Simulation summary

Crystal, System, Method, Remark, Overall energy of reaction per atom etched [eV]
"F-covered monoclinic ZrO2(-111), 18.0 F atoms/nm²", "reaction Zr* + 4 F* + DME(g) → Zr vacancy + ZrF4(DME)(g) (DME = 1,2-dimethoxyethane) at a top Zr atom (originally bonded to 6 F; already out on the surface, 6.4 Å from its lattice site), 1.33 nm² supercell with the surface rebuilt", ωB97M-V//r2SCAN+rVV10, "not checked against measurements; the surface has many rebuilt forms, and lower ones may exist; the surface is metastable, as it has a lower form", 1.09